First-principles data

We ran B2GP-PLYP-D3(BJ)//ωB97X-D3(BJ) on gaseous MoCl3(NH2) (name: amidotrichloromolybdenum) (remark: not checked against measurements) and found that its VIE is 8.09 eV, its adiabatic ionization potential is 7.82 eV, its vertical electron affinity (VEA) is 1.40 eV, its EA (adiabatic) is 2.29 eV and its E(neutral) − E(anion) at the anion's equilibrium geometry is 3.20 eV.
We ran ωB97X-D3(BJ) on the TS of HfCl4(g) + B(OH)(OSiH3)2(g) → Hf(OB(OSiH3)2)Cl3(g) + HCl(g) (singlet path; second reactant: a molecular model of boron's hydroxyl; surface modeled: silica) (remark: another of the model's groups binds in the highest saddle, which may lie too low) and found that its magnitude of ν_imag is 563 cm⁻¹, its Hf–O distance for the extra bond between the two reactants is 2.33 Å, its Mayer bond order (MBO) of the additional Hf–O bond linking the reactants is 0.29 and its sum of Hirshfeld charges on the atoms of the first reactant is -0.05 e.
When the reaction C3H9Si* + H2O → C3H10OSi + H* at a full inhibitor layer of (dimethylamino)trimethylsilane (bound by SiMe3(NMe2) + H* → SiC3H9* + C2H7N; 2.8 per nm²) on amorphous SiO2 with 4.1 OH per nm² (1.45 nm² cell, gas at 10 Pa) is calculated with transition-state theory on r2SCAN+rVV10 (remark: this method missed its lab check on layers' densities and losses; one patch of a glass that a learned potential made; the slab has a lower form), the Arrhenius activation energy E_a with the adsorbed state as initial state, T = 250 °C is 1.67 eV, the log10(A / s⁻¹) for the reaction from the adsorbed state at 250 °C is 11.5, the log10 of the first-order rate constant for reaction of the adsorbed species, in s⁻¹, at 250 °C is -4.6, the log10 of the reverse rate constant in s⁻¹ at 250 °C is -1.4 and the log10 of the reaction probability per impingement at T = 250 °C is -15.4.
When SrAu2Sn2 (P4/nmm) (r2SCAN-relaxed structure) is calculated with r2SCAN + Boltzmann transport with a constant mean free path (remark: this method missed its lab check), the ordinary low-field Hall coefficient R_H for B ∥ a at 295 K (negative for electrons) is 5.05 ×10⁻¹⁰ m³/C, the ordinary weak-field Hall coefficient at 295 K with the field along the c axis (negative for electron-like carriers) is -1.68 ×10⁻¹⁰ m³/C and the direction-averaged ordinary low-field Hall coefficient R_H at 295 K (negative for electrons) is 2.81 ×10⁻¹⁰ m³/C.
When wurtzite GaN alloyed with Sc at 66.7% of the cation sites (zero external stress, random alloy modelled by one Sc32Ga16N48 SQS) is calculated with r2SCAN+rVV10 (remark: not checked against measurements), the κ_⊥ (static, perpendicular to c, fixed strain) is 12.04 and the static relative permittivity ε_r along c at constant strain is 36.24.
When atomic B adsorbed on Al/Sc-terminated Al3Sc(111) is calculated with rev-vdW-DF2 (remark: the surface itself rearranges; an adsorbed atom has sunk below the surface), the sum of net atomic Bader charges over the adsorbate is -2.52 e, the Δφ on adsorption at 1.16 nm² per adsorbate is 0.01 eV and the largest harmonic frequency of the adsorbed species is 525 cm⁻¹.
When the first intermediate in the aqueous cleavage of the Si-N bond of Si(NH2)2F-NHSiH3 (a cluster model of silicon nitride) by H3PO4 (6 further explicit waters, etchant at 1 mol/L, associative path; at this point: adduct) is calculated with B3LYP-D4/C-PCM, the Si-N bond distance (bond to the leaving group) is 1.721 Å, the Si–O bond distance (new bond) is 1.694 Å and the angle between the newly formed bond and the leaving-group bond is 118 °.
When gaseous ScCl3(OMe2)⁺ (doublet, cation of: trichloro(dimethyl ether)scandium) is calculated with ωB97X-D3(BJ), the Hirshfeld charge q(Sc) is 0.65 e, the lowest Cl Hirshfeld atomic charge is -0.15 e, the Hirshfeld charge of the most positive chlorine atom is 0.03 e, the Hirshfeld charge on the dimethyl ether ligand is 0.44 e, the Hirshfeld N_α − N_β for the Sc atom is 0.01 and the lowest Hirshfeld spin population on a single Cl atom is 0.00.
We ran RPBE//rev-vdW-DF2 on the reaction (Cp)* → cyclo[CCHCHCHCH]* + H* on Al/Ni-terminated NiAl(110) precovered with 12.8 Al per nm² (lateral cell area: 0.94 nm²) and found that its activation energy of the reverse reaction from the separately adsorbed products is 1.02 eV and its change in transition-state energy from the clean surface, with both energies relative to the gas is 0.12 eV.
When the reaction Cl* + H* → HCl(g) (recombinative desorption) at the two atoms of one dimer (Ge-Cl and Ge-H) on otherwise Cl-passivated Ge(001)-2×1 surface (lateral cell area of 2.56 nm²) is calculated with HSE06-D3(BJ)//r2SCAN+rVV10 with a ωB97M-V cluster correction (remark: not checked against measurements), the energy of reaction to the separated products is 1.99 eV, the pre-desorption reaction energy (to adsorbed products) is 1.45 eV and the E_des (product) is 0.53 eV.
When an O atom (bonded to 1 In, 1 Ga and 2 Zn; 3.09 Å from the defect) at interstitial H (charge -1; as a hydroxyl; nearest metals In at 2.5 Å, In at 2.7 Å, Zn at 2.8 Å, Zn at 2.8 Å and In at 2.9 Å) in amorphous In-Ga-Zn oxide (In:Ga:Zn = 2:1:1) is calculated with HSE06 on r2SCAN geometries (remark: such values missed their lab check; a learned potential made the glass; the structure isn't a minimum in HSE06; metals trap two of the electrons, and in HSE06 such forms are almost never as stable as charge +1; includes a lasting rearrangement of the glass), the C_Q (e²qQ/h) of ¹⁷O is 4.03 MHz.
We ran HSE06 ΔSCF on r2SCAN+rVV10 geometries on a C atom (bonded to H and 2 C) of intact adsorbed hexafluoroacetylacetone (enol) on amorphous Al2O3 bearing 7.2 OH groups per square nanometer (surface concentration Γ = 0.90 nm⁻²) (remark: not checked against measurements; one small patch, and a learned potential made the glass; the surface is metastable, as it has a lower form; less sure, as electrons probably drifted into a level that the hole pulls down) and found that its C 1s core-electron binding energy shift (ΔCEBE) relative to C bonded to H and 2 C in the free Hhfac molecule is -1.20 eV.
When wurtzite GaN with Zn on 25% of the cation sites and Hf on 25% of the cation sites (stress-free, one quasi-random Ga24Zn12Hf12N48 cell, lowest unconstrained path found for polarization reversal in 48 formula units) is calculated with DFT-LDA (remark: not checked against measurements), the barrier height for polarization switching is 76.0 meV per formula unit.
When the reaction SiF* + H* → HF* + Si* on Si/Ti-terminated C54-TiSi2(131) (axes a < b < c) is calculated with optB88-vdW//rev-vdW-DF2 (remark: the same calculation in rev-vdW-DF2 missed its lab check; only an estimate, as no saddle converged), the E_TS − E_IS, with the reactants adsorbed separately as the initial state is 0.64 eV.
We ran PBEsol ΔSCF on r2SCAN+rVV10 geometries on a surface Si atom (bonded to 3 Co and 3 Si, and to C of the adsorbate; level with the adsorbate-free surface's top heavy atom) beside reacted CF3 (split into CF2 (on Co and Si) and F (on Si)) on (111)-oriented CoSi2 with a bare surface ending in the atomic planes Si, Co, Si (surface concentration Γ = 0.91 nm⁻²) (remark: its lab check passed, but had no case like this; other products may be lower) and found that its Si 2p3/2 core-level binding energy (CLBE, Fermi-level reference, aligned to one measured peak) is 99.16 eV and its Si 2p3/2 relative binding energy (substrate line set to zero) is -0.41 eV.
When the reaction GeH4(g) → GeH3* + H* (dissociative adsorption) at the two atoms of one dimer (bare Si and bare Si) on clean Si(001)-2×1, with one Ge atom just under the site (2.36 nm² cell) is calculated with transition-state theory on RPBE//r2SCAN+rVV10 (remark: r2SCAN+rVV10 missed its lab check on barriers), the log10 r (r in s⁻¹ per free site), from the gas phase at 1 Torr and 400 °C is 0.2, the log10 r (r in s⁻¹ per free site), from the gas phase at 1 Torr and 600 °C is 0.8, the log10 r (r in s⁻¹ per free site), from the gas phase at 1 Torr and 800 °C is 1.3 and the log10 r (r in s⁻¹ per free site), from the gas phase at 1 Torr and 1000 °C is 1.6.
When an O atom (bonded to 2 In and 1 Ga; 3.36 Å from the defect) at interstitial H (charge -1; as a hydroxyl; nearest metals Zn at 2.4 Å, In at 2.6 Å, In at 2.6 Å, Zn at 2.8 Å and In at 3.2 Å) in amorphous InGaZnO4 is calculated with HSE06 on r2SCAN geometries (remark: such values missed their lab check; a learned potential made the glass; it may ionize in a larger cell; metals trap two of the electrons, and in HSE06 such forms are almost never as stable as charge +1; includes a lasting rearrangement of the glass), the C_Q (e²qQ/h) of ¹⁷O is 4.28 MHz.
We ran transition-state theory on optB88-vdW//r2SCAN+rVV10 (no better than guessing on published processes) on the initial uptake of bis(ethylbenzene)molybdenum after the inhibitor butanal (100 Pa; a layer with a one-molecule gap in each cell wherever it stays) on bare TiN(100) versus amorphous SiO2 with 4.1 OH per nm² (precursor at 10 Pa) (remark: r2SCAN+rVV10 missed its lab check on sticking probabilities; first steps on ideal surfaces, not a film's selectivity; one patch of a glass that a learned potential made; the limits are for a further step that takes 1 s or no time; the slab has a lower form; this approach missed its lab check on selectivity; uptake on SiO2 is rough; uptake on TiN(100) is rough) and found that its lower-bound log₁₀ uptake-rate ratio, TiN(100)/SiO2, at 150 °C is -16.1, its lower-bound log₁₀ uptake-rate ratio, TiN(100)/SiO2, at 250 °C is -11.5, its lower-bound log₁₀ uptake-rate ratio, TiN(100)/SiO2, at 350 °C is -9.2, its upper bound of the log10 uptake-rate ratio of TiN(100) to SiO2 at 150 °C is -12.9, its upper bound of the log10 uptake-rate ratio of TiN(100) to SiO2 at 250 °C is -7.2 and its upper bound of the log10 uptake-rate ratio of TiN(100) to SiO2 at 350 °C is -3.3.
When LaIr2B2C (I4/mmm) (r2SCAN-relaxed structure) is calculated with r2SCAN + spin-orbit coupling, the Sharvin conductance per unit area through the (001) plane is 0.434 ×10¹⁵ S/m², the Sharvin conductance per unit area through the (100) plane is 0.600 ×10¹⁵ S/m², the Sharvin conductance per unit area through the (110) plane is 0.621 ×10¹⁵ S/m², the Sharvin conductance per unit area through the (101) plane is 0.581 ×10¹⁵ S/m² and the Sharvin conductance per unit area through the (111) plane is 0.607 ×10¹⁵ S/m².
When tantalum at a substitutional site (Ta_Si) in diamond cubic Si (Fd-3m) (q = -1, S = 2/2, without phonon–carrier scattering, n_def = 1×10²⁰ cm⁻³) is calculated with PBEsol (partly with r2SCAN force constants) + T-matrix and Boltzmann transport (remark: the same calculation in r2SCAN missed its lab check on dopants that give free carriers; leaves out scattering by the defect's spin or reorientation; from a small supercell, whose images affect the defect strongly), the mode-averaged phonon scattering rate at 1 THz due solely to defect-induced mass disorder is 1.4 ns⁻¹, the mode-averaged phonon scattering rate at 1.5 THz due solely to defect-induced mass disorder is 14 ns⁻¹, the mode-averaged phonon scattering rate at 2 THz due solely to defect-induced mass disorder is 220 ns⁻¹, the mode-averaged phonon scattering rate at 3 THz due solely to defect-induced mass disorder is 82 ns⁻¹, the mode-averaged phonon scattering rate at 4 THz due solely to defect-induced mass disorder is 50 ns⁻¹ and the mode-averaged phonon scattering rate at 6 THz due solely to defect-induced mass disorder is 59 ns⁻¹.
We ran PBEsol + Boltzmann transport with a constant relaxation time on B2 ScPt (r2SCAN-relaxed structure) (remark: the same calculation in r2SCAN missed its lab check on Hall coefficients for a constant mean free path; the lattice has imaginary phonons at 295 K in one or more functionals) and found that its ordinary Hall effect (OHE) coefficient at 295 K (weak field, negative for electrons) is -0.085 ×10⁻¹⁰ m³/C.
When aluminum on the tantalum site (Al_Ta) in B-Ta2O5 is calculated with r2SCAN with HSE06 band edges, the zero-phonon line for electron capture in charge state -1 is 3.49 eV, the Franck-Condon shift d_FC for capture of an electron by a center of charge -1 is 1.80 eV, the mean phonon energy ħω for electron capture at q = -1 is 53 meV, the lower bound to the Huang-Rhys S factor for electron capture at a centre in charge state -1 is 33.9, the classical barrier height E_b for radiationless electron capture at defect charge -1 is 0.39 eV and the emission linewidth at 300 K for electron capture by the -1 charge state is 0.83 eV.
We ran DD-PBE0 on HSE06 geometries on carbon on the nitrogen site paired with a hydrogen interstitial defect (C_N–H_i) in 2H-AlN (charge -1, spin 1/2, about Cs symmetry, nucleus: N with 4 Al at 1.87 to 1.90 Å, 2.62 Å from the atom with the most spin) (remark: this charge is never the stable one) and found that its ¹⁴N Fermi contact hyperfine constant is 8.14 MHz, its b(¹⁴N) in A∥ = a + 2b is 1.61 MHz, its ¹⁴N quadrupole coupling constant e²qQ/h is 0.10 MHz and its atomic spin population (Voronoi partitioning) is 0.031 electrons.
When a molybdenum interstitial defect (Mo_i) in monoclinic HfO2 (total magnetic moment 0 μB for q = 0 and 1 μB for q = -1, metastable configuration at q = 0) is calculated with r2SCAN meta-GGA (remark: a lower electronic state was found; the host also self-traps holes; such energies were too low in their lab check), the vertical emission energy for radiative hole capture at charge state -1 is 2.95 eV.
We ran r2SCAN meta-GGA on zinc blende AlN doped with 33.3% Ga on the cation sites (zero external stress, random alloy modelled by one Al32Ga16N48 SQS) (remark: the same calculation in HSE06 missed its lab check) and found that its calculated VBM–CBM gap (counting any defect levels) is 3.80 eV.
When the reaction Mo(CO)6 → Mo(CO)5* + CO* at a full inhibitor layer of butyl(dimethylamino)dimethylsilane (bound by SiMe2(nBu)(NMe2) → SiC8H20N* + ½ H2; 2.0 per nm²), less one molecule per cell, on clean (110) surface of molybdenum (slab cell with a surface area of 1.54 nm²) is calculated with r2SCAN+rVV10 (remark: not checked against measurements), the TS energy relative to separated reactants is -5.21 eV, the change in transition-state energy on inhibition, inhibited minus uninhibited, most favourable site on each surface is 0.10 eV and the adsorbed-product state energy with respect to the isolated reactants is -5.50 eV.
We ran RPBE//rev-vdW-DF2 on *SiH2F2 → *SiH2F + *F over Rh(111) (remark: it probably has a faster way to split; only an estimate, as no saddle converged; a reactant or product has no intact minimum) and found that its E_TS relative to the gas-phase reactant is 0.27 eV.
We ran ωB97X-D3(BJ) on the gas-phase reaction HCl + cyclo[NHSiH2NHSiH2] → NH2SiH2NHSiH2Cl (second reactant: a molecular model of a silazane ring of two Si; surface modeled: silicon nitride) and found that its Hirshfeld charge of the reaction-site Si atom in the product is 0.38 e.
We ran r2SCAN with HSE06 band edges + a polaron self-interaction correction on interstitial Cl in YAG (Y3Al5O12) (Ia-3d) (remark: a lower state may be missing; a charge may not be stable; the guest may have taken a host atom's site; such peaks were too low in GaN) and found that its luminescence band maximum for radiative capture of an electron by the defect with charge 0 is 1.38 eV.
We ran PBEsol (partly with r2SCAN force constants) + T-matrix and Boltzmann transport on ruthenium on the gallium site (Ru_Ga) in zinc-blende GaAs (F-43m) (q = +1, defect density 1×10²⁰ cm⁻³, without phonon-carrier scattering) (remark: the same calculation in r2SCAN missed its lab check on dopants that give free carriers; from a small supercell, whose images affect the defect strongly) and found that its κ_L (300 K, defect mass perturbation only) is 33.1 W/m-K.
We ran transition-state theory on r2SCAN+rVV10 on the reaction SiH2(NEt2)2 → C8H21N2Si* + H* (by C-H scission; SiH2(NEt2)2 = bis(diethylamino)silane) on clean (111) surface of copper (in-plane cell area 1.48 nm², pressure of the gas 10 Pa) (remark: this method missed its lab check on sticking probabilities; with estimated vibrations) and found that its log10(A / s⁻¹) for the reaction from the adsorbed state at 250 °C is 13.4 and its log10 of the first-order rate constant for reaction of the adsorbed species, in s⁻¹, at 250 °C is 4.8.
We ran RPBE//rev-vdW-DF2 on the reaction Ru(cymene)* + O* → Ru* + cyclo[C(CH(CH3)2)CH(O)CHC(CH3)CHCH]* on Ru(0001) (cymene: p-cymene) (remark: this method puts whole depositions too far uphill) and found that its energy change of the surface reaction, each species adsorbed on its own is 2.15 eV.